compound	space group	system	theory	remark	result
Fe2MnNi	P3m1	(11-20) face, 6.1 Å thick film	r2SCAN meta-GGA	doubtful: the cells may differ in a second way, such as a distortion that only some of them made, so their differences needn't come from the stated change	mean distance to the nearest neighbour 2.447 Å; distance between the film's outermost nuclei 5.676 Å; shortest distance between two atoms 2.370 Å
GeRu2SiY	I4mm	(100) face, 6.2 Å thick film	HSE06 hybrid DFT	-	density of states within about 0.2 eV of the Fermi level 0.442 states/eV per atom
MgNiO3	Pnma	(100) face, 5.1 Å thick film	r2SCAN+rVV10	-	surface energy 1.74 J/m2
Te4O9	R-3	Au substituting for Te (6-fold site), 1 in 8	DFT-LDA	doubtful: it includes the strain energy of another functional's geometry	substitution energy 6.52 eV
Ag2F5Zn	Cmcm	(010) face, 10.8 Å thick film	HISS	-	calculated band gap 0.00 eV
Cu7Ni2	P-62m	neutral copper vacancy defect (v_Cu) (11-fold site), 27 atoms/cell	HISS	-	density of states within about 0.4 eV of the Fermi level 0.268 states/eV per atom
TaMo7	P4/mmm	neutral Mo vacancy (site 1 of 4), 32-atom cell, Ta-rich	r2SCAN meta-GGA	-	formation energy 4.04 eV
BaCo2S3	Cmcm	selenium-on-sulfur substitution (Se_S) (4-fold site), sublattice concentration 1/12	HSE06 hybrid DFT	-	net spin moment of the cell 24 μB; largest spin moment on one atom 2.467 μB
Mg2P4SiSn	I-4	bismuth-on-tin substitution (Bi_Sn), sublattice concentration 1/8	LC-ωPBE	doubtful	calculated widest gap near the Fermi level 4.513 eV
Al3Cu2	P-3m1	zirconium-on-aluminum substitution (Zr_Al) (6-fold site), sublattice concentration 1/27	HSE06 hybrid DFT	doubtful: it includes the strain energy of another functional's geometry	substitution energy 1.07 eV
CrRbSe2	P-3m1	(11-20) face, 7.6 Å thick film	rSCAN	-	ionization energy 3.51 eV
CoIr2PtSr4	Pm	-	r2SCAN meta-GGA	doubtful: it includes the strain energy of another functional's geometry	energy of mixing from Sr2IrPt and Sr2IrCo in the R3m structure -6.497 meV/atom